Within PBEsol, NbFeAs in P6̄2m (remark: not the ground state) is found to have a lattice constant a of 6.191 Å, a lattice constant c of 3.713 Å, a density of 9.042 g/cm³ and a mean distance to the nearest neighbour of 2.446 Å.

Within PET-OMat-S (machine-learned potential), ZnBe₄SeTe₄ in Imm2 (remark: without LO-TO splitting) is found to have a highest zone-center phonon frequency of 525 cm-1.

Within HISS, Mg3InHf4Co6 in Pm (remark: doubtful: the average over energy may be far from the value at the Fermi level itself, and can even change the other way) is found to have a density of states within about 0.4 eV of the Fermi level of 0.594 states/eV per atom.

Within rev-vdW-DF2, HgMgSe₂ in Pmmn is found to have a reflectance at 589 nm of 39.26 %, a refractive index at 193 nm of 1.878 and an extinction coefficient at 193 nm of 1.593.